formula; space group; theory; result
IrGa; P213; r²SCAN; "principal component of the electric field gradient at the gallium site -6.71 ×10²¹ V/m²; Ga-site field-gradient asymmetry parameter 0.00; Ga quadrupolar coupling magnitude 27.8 MHz; Ga NQR frequency ν_NQR (highest line) 13.9 MHz"
TlLa(SO3)2; C2/c; r²SCAN; "principal component of the electric field gradient at the sulfur site -20.3 ×10²¹ V/m²; S-site field-gradient asymmetry parameter 0.12; S quadrupolar coupling magnitude 34.1 MHz; S NQR frequency ν_NQR (highest line) 17.1 MHz"
CuMnTeS; R3m; r²SCAN; "principal component of the electric field gradient at the copper site -4.66 ×10²¹ V/m²; Cu-site field-gradient asymmetry parameter 0.05; Cu quadrupolar coupling magnitude 24.8 MHz; Cu NQR frequency ν_NQR (highest line) 12.4 MHz; principal component of the electric field gradient at the manganese site 2.84 ×10²¹ V/m²; Mn-site field-gradient asymmetry parameter 0.01"
Hf2PdAl2; P4/mbm; r²SCAN; "principal component of the electric field gradient at the hafnium site -17.3 ×10²¹ V/m²; Hf-site field-gradient asymmetry parameter 0.09; Hf quadrupolar coupling magnitude 1413 MHz; Hf NQR frequency ν_NQR (highest line) 303 MHz; principal component of the electric field gradient at the palladium site -5.07 ×10²¹ V/m²; Pd-site field-gradient asymmetry parameter 0.00"
La2Pd2In; Immm; r²SCAN; "principal component of the electric field gradient at the lanthanum site 6.29 ×10²¹ V/m²; La-site field-gradient asymmetry parameter 0.77; La quadrupolar coupling magnitude 31.3 MHz; La NQR frequency ν_NQR (highest line) 6.29 MHz; principal component of the electric field gradient at the palladium site 15.4 ×10²¹ V/m²; Pd-site field-gradient asymmetry parameter 0.03"
FrP15; P-1; r²SCAN+rVV10; "principal component of the electric field gradient at the francium site -17.6 ×10²¹ V/m²; Fr-site field-gradient asymmetry parameter 0.91"
FeCu6Zn5; Cmmm; r²SCAN; "principal component of the electric field gradient at the iron site 2.45 ×10²¹ V/m²; Fe-site field-gradient asymmetry parameter 0.30"
Li4VTe3O12; P2; r²SCAN; "principal component of the electric field gradient at the vanadium site 9.61 ×10²¹ V/m²; V-site field-gradient asymmetry parameter 0.30; V quadrupolar coupling magnitude 12.1 MHz; V NQR frequency ν_NQR (highest line) 2.57 MHz"
Sr2MgZn2; Immm; r²SCAN; "principal component of the electric field gradient at the strontium site 2.01 ×10²¹ V/m²; Sr-site field-gradient asymmetry parameter 0.98; Sr quadrupolar coupling magnitude 14.8 MHz; Sr NQR frequency ν_NQR (highest line) 2.27 MHz; principal component of the electric field gradient at the magnesium site 1.43 ×10²¹ V/m²; Mg-site field-gradient asymmetry parameter 0.06"
Mg7Zn2Ga2; C2/m; r²SCAN; "principal component of the electric field gradient at the zinc site -1.04 ×10²¹ V/m²; Zn-site field-gradient asymmetry parameter 0.92; Zn quadrupolar coupling magnitude 3.08 MHz; Zn NQR frequency ν_NQR (highest line) 0.824 MHz; principal component of the electric field gradient at the gallium site 4.43 ×10²¹ V/m²; Ga-site field-gradient asymmetry parameter 0.41"
Tl2HgPdCl6; C2/m; r²SCAN+rVV10; "principal component of the electric field gradient at the thallium site -2.33 ×10²¹ V/m²; Tl-site field-gradient asymmetry parameter 0.54"
TlAl(CO3)2; R-3; r²SCAN; "principal component of the electric field gradient at the carbon site 3.03 ×10²¹ V/m²; C-site field-gradient asymmetry parameter 0.00; principal component of the electric field gradient at the oxygen site -13.0 ×10²¹ V/m²; O-site field-gradient asymmetry parameter 0.99; O quadrupolar coupling magnitude 8.07 MHz; O NQR frequency ν_NQR (highest line) 2.14 MHz"
Sc3CoSn3; C2/m; r²SCAN; "principal component of the electric field gradient at the cobalt site -1.67 ×10²¹ V/m²; Co-site field-gradient asymmetry parameter 0.89; Co quadrupolar coupling magnitude 17.0 MHz; Co NQR frequency ν_NQR (highest line) 3.32 MHz"
Y3ScIn; Cmcm; r²SCAN; "principal component of the electric field gradient at the scandium site -1.94 ×10²¹ V/m²; Sc-site field-gradient asymmetry parameter 0.06; Sc quadrupolar coupling magnitude 10.3 MHz; Sc NQR frequency ν_NQR (highest line) 2.21 MHz; principal component of the electric field gradient at the indium site 2.52 ×10²¹ V/m²; In-site field-gradient asymmetry parameter 0.46"
Ti6ON5; C2/m; r²SCAN; "principal component of the electric field gradient at the oxygen site 0.31 ×10²¹ V/m²; O-site field-gradient asymmetry parameter 0.87; O quadrupolar coupling magnitude 0.192 MHz; O NQR frequency ν_NQR (highest line) 0.052 MHz"
KClO2; Cmcm; r²SCAN; "principal component of the electric field gradient at the potassium site 1.00 ×10²¹ V/m²; K-site field-gradient asymmetry parameter 0.44; K quadrupolar coupling magnitude 1.46 MHz; K NQR frequency ν_NQR (highest line) 0.755 MHz; principal component of the electric field gradient at the chlorine site -50.3 ×10²¹ V/m²; Cl-site field-gradient asymmetry parameter 0.48"